Calculations on boron at the silicon position (site 3 of 4) in HfSi2C3 [P3m1] (1 of 16 replaced) with DFT (PBEsol) yield a substitution energy of 3.13 eV. Calculations on Pb substituting for Sn in SnSi4 [Imm2] (1 in 10) with OFR2 (remark: doubtful: it includes the strain energy of another functional's geometry) yield a substitution energy of 0.66 eV. Calculations on tantalum at the titanium position (3-fold site) in Ti8SiC3 [R-3m] (1 of 16 replaced) with r²SCAN+SOC yield a substitution energy of 0.40 eV. With MACE-MPA-0 (machine-learned potential), we obtain for molybdenum at the tantalum position in LiTaCoGa [F-43m] (1 of 8 replaced) a substitution energy of 0.67 eV. Calculations on zinc at the aluminum position (next to 2 Al and 10 Ni) in Ni13Al3 [Amm2] (1 of 6 replaced) with r2SCAN meta-GGA (remark: doubtful) yield a substitution energy of 0.94 eV. Calculations on manganese at the molybdenum position in V2MoCr [Fm-3m] (1 of 8 replaced) with HSE06 hybrid DFT yield a substitution energy of 1.02 eV. Calculations on platinum at the copper position (next to 6 Ag and 6 Cu) in Ag2Cu7 [R-3] (1 of 28 replaced) with HSE06 hybrid DFT (remark: doubtful: it includes the strain energy of another functional's geometry) yield a substitution energy of -0.50 eV. With DFT (PBEsol), we obtain for cadmium at the titanium position in Ti3Pt [Pm-3n] (1 of 24 replaced) a substitution energy of 1.02 eV. With r2SCAN meta-GGA, we obtain for copper at the palladium position in ZrPdIn5 [P4/mmm] (1 of 4 replaced) a substitution energy of 1.55 eV. With r2SCAN meta-GGA, we obtain for tellurium at the chlorine position in Ag2ClF2 [Fddd] (1 of 6 replaced) a substitution energy of 1.03 eV. Calculations on hafnium at the tantalum position (10-fold site) in Ta2Ni3 [P4/nmm] (1 of 16 replaced) with BEEF-vdW (remark: doubtful: it includes the strain energy of another functional's geometry) yield a substitution energy of -0.53 eV. Calculations on palladium at the copper position in YCuOSe [P4/nmm] (1 of 8 replaced) with r2SCAN meta-GGA yield a substitution energy of 0.55 eV. Calculations on N substituting for C (next to 5 Al) in Al4Zr2C5 [R-3m] (1 in 15) with r²SCAN+D3(BJ)-ATM yield a substitution energy of -3.45 eV. Calculations on tin at the gallium position in Heusler LiIrGa2 (1 of 16 replaced) with vdW-DF-C09 (remark: doubtful: it includes the strain energy of another functional's geometry) yield a substitution energy of 0.66 eV. Calculations on antimony at the tin position in Rh3BSn [I4/mcm] (1 of 6 replaced) with HSE06 hybrid DFT yield a substitution energy of 0.36 eV. Calculations on cadmium at the indium position in Pt9ZnIn2 [P4/mmm] (1 of 4 replaced) with PET-OMAD-S (machine-learned potential) yield a substitution energy of 0.77 eV. With PET-OMAD-S (machine-learned potential), we obtain for sulfur at the phosphorus position in rock-salt indium phosphide [Fm-3m] (1 of 16 replaced) a substitution energy of -1.30 eV. With PET-OMAD-S (machine-learned potential), we obtain for Bi substituting for Te (site 3 of 4) in TaMo3S4Te4 [Pm] (1 in 8) (remark: doubtful: it includes the strain energy of another functional's geometry) a substitution energy of 1.10 eV. Calculations on niobium at the vanadium position in ScAgV2O7 [C2] (1 of 6 replaced) with r2SCAN meta-GGA yield a substitution energy of -0.68 eV. With vdW-DF-cx, we obtain for Bi substituting for Te in WMoSe3Te [P-3m1] (1 in 8) (remark: doubtful: it includes the strain energy of another functional's geometry) a substitution energy of 1.45 eV. Calculations on sodium at the calcium position (11-fold site) in Ca3SiO [Imma] (1 of 18 replaced) with HSE06 hybrid DFT yield a substitution energy of 1.40 eV. With HSE06+D3(BJ), we obtain for bismuth at the tantalum position in Ta2WVS8 [P-6m2] (1 of 6 replaced) (remark: doubtful: it includes the strain energy of another functional's geometry) a substitution energy of 5.79 eV. Calculations on phosphorus at the germanium position (site 1 of 6) in SnGe3Si [Cm] (1 of 18 replaced) with r2SCAN meta-GGA (remark: doubtful) yield a substitution energy of 0.50 eV. With optB88-vdW, we obtain for tin at the indium position (next to 2 As and 2 P) in In4AlPAs4 [I-4m2] (1 of 12 replaced) (remark: doubtful: it includes the strain energy of another functional's geometry) a substitution energy of 0.91 eV.